First-principles data

Task: estimate the optPBE-vdW result for a neutral H interstitial defect in La$_{2}$CaSe$_{4}$ (space group P2/m) (28-atom host supercell, chemical potentials taken from the elemental phases) (remark: doubtful: it includes the strain energy of another functional's geometry).
Answer: defect formation enthalpy ΔH$_{f}$ 1.4 eV

Q: What does MS1 give for a neutral Li interstitial defect in pyrite-type cadmium peroxide (24-atom supercell, Cd-rich conditions) (remark: doubtful: it includes the strain energy of another functional's geometry)?
A: The defect formation enthalpy ΔH$_{f}$ is -0.8 eV.

Task: estimate the DFT-LDA result for a neutral Ga-on-S antisite defect in ordered GaSe$_{0.5}$S$_{0.5}$ (space group R$\bar{3}$m) (32-atom host supercell, chemical potentials taken from the elemental phases) (remark: doubtful: it includes the strain energy of another functional's geometry).
Answer: defect formation enthalpy ΔH$_{f}$ 3.2 eV

Task: estimate the PET-OMat-S (machine-learned potential) result for a neutral vacancy on the Nb sublattice (site 1 of 3) in ordered Ta$_{0.5}$Nb$_{1.5}$C (space group Pmn2$_{1}$) (24-atom host supercell, chemical potentials taken from the elemental phases).
Answer: defect formation enthalpy ΔH$_{f}$ 4.1 eV

Task: estimate the hybrid DFT (HSE06) result for a neutral vacancy on the O sublattice (site 2 of 3) in α-EuB$_{3}$O$_{6}$ (40-atom host supercell, chemical potentials taken from the elemental phases) (remark: doubtful: it includes the strain energy of another functional's geometry).
Answer: defect formation enthalpy ΔH$_{f}$ 3.5 eV

Task: estimate the DFT (PBEsol) result for a neutral Ni-on-As antisite (next to 3 Co and 6 Ni) in CoNiAs (space group P-62m) (27-atom cell, from the pure elements).
Answer: defect formation enthalpy ΔH$_{f}$ 2.5 eV

Q: What does r2SCAN+rVV10 give for a neutral Te-on-S antisite defect (site 2 of 2) in Mo$_{4}$S$_{2}$Se$_{3}$Te$_{3}$ (space group P1) (24-atom host supercell, chemical potentials taken from the elemental phases)?
A: The defect formation enthalpy ΔH$_{f}$ is 1.3 eV.

Q: What does hybrid DFT (HSE06) give for a neutral vacancy on the Y sublattice (3-fold site) in Ga$_{3}$Y$_{10}$As$_{3}$ (space group P$\bar{6}$2m) (32-atom host supercell, chemical potentials taken from the elemental phases) (remark: doubtful: it includes the strain energy of another functional's geometry)?
A: The defect formation enthalpy ΔH$_{f}$ is 2.6 eV.

Q: What does DFT (r2SCAN) give for a neutral Zn-on-Cd antisite (next to 4 S) in Cd3Zn3S5Se (space group P1) (24-atom cell, from the pure elements)?
A: The defect formation enthalpy ΔH$_{f}$ is -0.4 eV.

Task: estimate the DFT (PBEsol) result for a neutral vacancy on the Gd sublattice in InCu$_{4}$Gd (space group F$\bar{4}$3m) (24-atom host supercell, chemical potentials taken from the elemental phases).
Answer: defect formation enthalpy ΔH$_{f}$ 2.7 eV

Task: estimate the DFT (r2SCAN) result for a neutral vacancy on the O sublattice (site 5 of 6) in BiSrNO$_{5}$ (space group P1) (32-atom host supercell, chemical potentials taken from the elemental phases).
Answer: defect formation enthalpy ΔH$_{f}$ 4.1 eV

Q: What does MACE-MPA-0 (machine-learned potential) give for a neutral Mo-on-Al antisite in MoNi6Al (space group P4/mmm) (32-atom cell, from the pure elements)?
A: The defect formation enthalpy ΔH$_{f}$ is 2.6 eV.

Task: estimate the SevenNet-0 (machine-learned potential) result for a neutral O interstitial in Mg2Zn3S5 (space group I-4m2) (50-atom cell, from the pure elements) (remark: doubtful).
Answer: defect formation enthalpy ΔH$_{f}$ -0.6 eV

Q: What does DFT (r2SCAN) give for a neutral vacancy on the Mg sublattice in GaPd$_{2}$Mg (space group P4/mmm) (32-atom host supercell, chemical potentials taken from the elemental phases)?
A: The defect formation enthalpy ΔH$_{f}$ is 1.7 eV.

Task: estimate the vdW-DF-C09 result for a neutral C interstitial defect in RhBa$_{6}$Sb$_{2}$ (space group P31m) (27-atom host supercell, chemical potentials taken from the elemental phases) (remark: doubtful: it includes the strain energy of another functional's geometry).
Answer: defect formation enthalpy ΔH$_{f}$ 0.5 eV

Task: estimate the r2SCAN+SOC result for a neutral Ag interstitial in LaYAgZn (space group P4mm) (32-atom cell, from the pure elements) (remark: doubtful: it includes the strain energy of another functional's geometry).
Answer: defect formation enthalpy ΔH$_{f}$ 1.3 eV